Simulation summary

Calculations on a 2D sheet of VPO₃ with DFT-HSE06 (remark: doubtful) yield a theoretical lowest direct bandgap of 0.642 eV.
Calculations on WMo₃S₃Te₅ [Pm] (at 2 GPa) with DFT (LDA) yield a theoretical lowest direct bandgap of 0.896 eV.